* Fr2NbSeBr5 [I4mm, tetragonal], (100) surface plane, 3.8 Å film: DFT (PBEsol) ionisation energy 5.94 eV
* Ca2CrNbO6 [P21/c, monoclinic], (010) surface plane, 5.5 Å film: HSE12 (remark: not the ground state) ionisation energy 5.85 eV